Simulation summary

* OH-terminated α-cristobalite SiO2(101) with 4.9 OH nm⁻² as single silanols, reaction O-AlMe2* + H2O2 → O-AlMe(OOH)* + CH4 (co-reactant's ligand exchange; following O-H* + AlMe3 → O-AlMe2* + CH4; the grafted Al is bonded to one O and one OH of the surface), A_cell = 1.63 nm²: RPBE//r2SCAN+rVV10 (remark: r2SCAN+rVV10 missed its lab check on barriers) E_act (adsorbed reactants → TS) 0.77 eV, transition state energy ETS referenced to the non-interacting reactants 0.44 eV, reverse activation energy relative to the adsorbed products 1.38 eV